Simulation summary

## HgSbTeI (space group Cm), (010) surface, 4.2 Å film
DFT-r2SCAN results
E_surf: 0.2 J m⁻²

## Ca5SrSe6 (space group C2/m)
DFT-HSE06 results
formation energy: -2.2 eV per atom

## Sc5SiS5 (space group C2/m), Hf substituting for Sc (site 1 of 3), 1 in 20
DFT-HSE06 results
substitution energy: 0.9 eV

## Ga5MnSc6 (space group Immm)
SevenNet-l3i5 (machine-learned potential) results
mean atomic volume: 19 Å³ per atom

## BiCa4Te2Br (space group I4/mmm), (100) surface plane, 9.4 Å thick
DFT-PBEsol results
E_surf: 0.4 J m⁻²

## Chevrel-phase AgMo6Se8, neutral antisite Ag on the Se sublattice (next to 1 Ag and 3 Mo), 30-atom host supercell
DFT-PBEsol results
DOS within ~0.4 eV of EF: 0.552 states/eV per atom

## MnKO4, thin (001)-oriented layer, thickness of about 11 Å, with substitution of the outermost O by S
DFT-HSE06 results
ionization energy: 6.9 eV

## GaAlS3 (space group Cmc21)
PET-OMat-S+D3(BJ) (machine-learned potential) results
remark: without LO-TO splitting
maximum zone-center phonon frequency (no LO-TO splitting): 418 cm-1